First-principles data

| crystal | space group | system | functional | remark | E$_{form}$ [eV] |
|---|---|---|---|---|---|
| RhPdCuIn | F-43m | neutral Rh-on-Cu antisite, 32-atom cell, from the pure elements | HSE06 | doubtful: it includes the strain energy of another functional's geometry | 1.22 |
| TiSi$_2$NbC$_4$ | P3m1, trigonal | V$_\text{Nb}^{×}$, 32-atom cell, chemical potentials of the pure elements | optB88-vdW | doubtful: it includes the strain energy of another functional's geometry | 3.74 |